DFT results

compound	symmetry	theory	remark	ΔH_mix relative to TlFeS₂ (C2/m) and NaFeS₂ (C2/m) [meV atom⁻¹]
Fe₂TlNaS₄	No. 8	MS0	not the ground state; doubtful: the cell and its end members may not have kept one structure	38.23